amorphous Si56La44 oxide by hybrid DFT (HSE06) (remark: a learned potential made the glass) → calculated gap with tail states 5.75 eV
a-(SiO<sub>2</sub>)<sub>0.837</sub>(Al<sub>2</sub>O<sub>3</sub>)<sub>0.116</sub>(Y<sub>2</sub>O<sub>3</sub>)<sub>0.047</sub> by DFT (r2SCAN) (remark: a learned potential made the glass) → calculated gap with tail states 4.69 eV
a-La<sub>0.5</sub>Si<sub>0.43</sub>Ta<sub>0.07</sub>O<sub>0.892</sub>N<sub>0.595</sub> by hybrid DFT (HSE06) (remark: a learned potential made the glass) → calculated gap with tail states 3.66 eV
a-Si<sub>0.9</sub>Ti<sub>0.1</sub>O<sub>1.128</sub>N<sub>0.581</sub> by DFT (r2SCAN) (remark: a learned potential made the glass) → calculated gap with tail states 1.61 eV
a-(Al<sub>2</sub>O<sub>3</sub>)<sub>0.254</sub>(MgO)<sub>0.451</sub>(SiO<sub>2</sub>)<sub>0.169</sub>(TiO<sub>2</sub>)<sub>0.125</sub> by DFT (r2SCAN) (remark: a learned potential made the glass) → calculated gap with tail states 3.29 eV
a-Si<sub>0.45</sub>La<sub>0.36</sub>Al<sub>0.19</sub>O<sub>1.255</sub>N<sub>0.314</sub> by DFT (r2SCAN) (remark: a learned potential made the glass) → calculated gap with tail states 3.41 eV
a-Si<sub>0.54</sub>Al<sub>0.24</sub>Ta<sub>0.22</sub>O<sub>1.573</sub>N<sub>0.278</sub> by hybrid DFT (HSE06) (remark: a learned potential made the glass) → calculated gap with tail states 3.74 eV
a-Ta<sub>0.45</sub>Si<sub>0.35</sub>Mg<sub>0.2</sub>O<sub>1.012</sub>N<sub>0.675</sub> by hybrid DFT (HSE06) (remark: a learned potential made the glass) → calculated gap with tail states 3.34 eV
amorphous Si81Ta19 oxide by hybrid DFT (HSE06) (remark: a learned potential made the glass) → calculated gap with tail states 5.11 eV
a-(SiO<sub>2</sub>)<sub>0.79</sub>(MgO)<sub>0.21</sub> by hybrid DFT (HSE06) (remark: a learned potential made the glass) → calculated gap with tail states 5.55 eV
a-(SiO<sub>2</sub>)<sub>0.6</sub>(MgO)<sub>0.289</sub>(Al<sub>2</sub>O<sub>3</sub>)<sub>0.111</sub> by DFT (r2SCAN) (remark: a learned potential made the glass) → calculated gap with tail states 4.43 eV
a-(SiO<sub>2</sub>)<sub>0.519</sub>(Y<sub>2</sub>O<sub>3</sub>)<sub>0.215</sub>(Ta<sub>2</sub>O<sub>5</sub>)<sub>0.178</sub>(Al<sub>2</sub>O<sub>3</sub>)<sub>0.089</sub> by hybrid DFT (HSE06) (remark: a learned potential made the glass) → calculated gap with tail states 5.15 eV